At the PBEsol level, BrCl3Li4 (space group Pm-3m) shows a cell volume per atom of 17.2 Å³/atom.